Simulation summary

reaction MoCp(CO)2* → Mo(CO)2* + (Cp)* on Mo(110) precovered with 11.4 O per nm², slab cell with a surface area of 1.75 nm²; harmonic transition-state theory on optB88-vdW//rev-vdW-DF2 (remark: the same calculation in rev-vdW-DF2 missed its lab check on clean surfaces' barriers; the layer has a lower arrangement that the search missed; the barrier may be far too high, as the path may not begin at the reactant's lowest pose; the surface itself rearranges; the layer rearranges into a higher form than its reference, and a lower one may exist; the saddle is mainly another motion than the bond's breaking); log10(kf/s⁻¹) at 200 °C: -15.6; log10(kf/s⁻¹) at 300 °C: -10.3; log10(kf/s⁻¹) at 400 °C: -6.6
reaction Al(N(CH3)2)2(Me-amd)* → Al(N(CH3)2)2* + Me-amd* on Al-terminated NiAl(100), Me-amd: N,N'-dimethylacetamidinate; harmonic transition-state theory on optB88-vdW//rev-vdW-DF2 (remark: the same calculation in rev-vdW-DF2 missed its lab check on barriers; the barrier may be far too high, as the path may not begin at the reactant's lowest pose); log10(kf/s⁻¹) at 200 °C: 6.2; log10(kf/s⁻¹) at 300 °C: 7.4; log10(kf/s⁻¹) at 400 °C: 8.3; log10 of the reverse reaction rate per site in s⁻¹ at unit coverages and 300 °C: 5.3; log10 of the reactive sticking probability at 300 °C: 0.0
formation of C2H5* and I* from CH3CH2I* on the Rh(111) slab with Cp preadsorbed at a surface density of 1.9 nm⁻², slab cell with a surface area of 1.57 nm²; harmonic transition-state theory on RPBE//rev-vdW-DF2 (remark: the reactant is unbound in this method, so this means little); log10(kf/s⁻¹) at 200 °C: 8.0; log10(kf/s⁻¹) at 300 °C: 8.9; log10(kf/s⁻¹) at 400 °C: 9.5
the reaction NH3* → NH2* + H* on Ru(0001) precovered with 3.9 C2H5 per nm², 1.02 nm² cell; harmonic transition-state theory on r²SCAN+rVV10//rev-vdW-DF2 (remark: the same calculation in rev-vdW-DF2 missed its lab check on clean surfaces' barriers); log10(kf/s⁻¹) at 200 °C: 0.7; log10(kf/s⁻¹) at 300 °C: 2.8; log10(kf/s⁻¹) at 400 °C: 4.4; log10 of the reverse reaction rate per site in s⁻¹ at unit coverages and 300 °C: -0.4; log₁₀ of the reaction probability per gas-surface collision at 300 °C, without blocking by the layer: -6.2
cyclo[CCHCHCHCHCH](ads) + O(ads) → cyclo[CCCHCHCHCH](ads) + OH(ads) on Ir(100); harmonic transition-state theory on RPBE//rev-vdW-DF2 (remark: the barrier may be too low, as DFT didn't follow the whole path); log10(kf/s⁻¹) at 200 °C, per site at unit coverages: 4.8; log10(kf/s⁻¹) at 300 °C, per site at unit coverages: 6.2; log10(kf/s⁻¹) at 400 °C, per site at unit coverages: 7.2; log10 of the reverse reaction rate per site in s⁻¹ at unit coverages and 300 °C: 1.7
surface reaction C2H4_ads → CH2CH_ads + H_ads on RuAl(110), Al/Ru termination; harmonic transition-state theory on optB88-vdW//rev-vdW-DF2 (remark: the same calculation in rev-vdW-DF2 missed its lab check on barriers); log10(kf/s⁻¹) at 200 °C: 10.7; log10(kf/s⁻¹) at 300 °C: 11.1; log10(kf/s⁻¹) at 400 °C: 11.4; log10 of the reverse reaction rate per site in s⁻¹ at unit coverages and 300 °C: 9.1; log10 of the reactive sticking probability at 300 °C: 0.0
the reaction Hf(N(CH3)2)(NH3)(Cp)* → Hf(N(CH3)2)(Cp)* + NH3* on Hf/N-terminated HfN(100); harmonic transition-state theory on r²SCAN+rVV10//rev-vdW-DF2 (remark: the same calculation in rev-vdW-DF2 missed its lab check on barriers); log10(kf/s⁻¹) at 200 °C: 9.6; log10(kf/s⁻¹) at 300 °C: 10.2; log10(kf/s⁻¹) at 400 °C: 10.7; log10 of the reverse reaction rate per site in s⁻¹ at unit coverages and 300 °C: 1.5